DFT results

formula	symmetry	functional	volume per atom [Å³ per atom]
rhombohedral MgZn6Se6Te	R3m, rhombohedral	DFT (r2SCAN)	24.1